Cu3B2O6 in P-1, No. 2, along: 6 0 -1 | r2SCAN+U+rVV10 | theoretical tensile strength 4.9 GPa | critical tensile strain εc at peak stress 15 %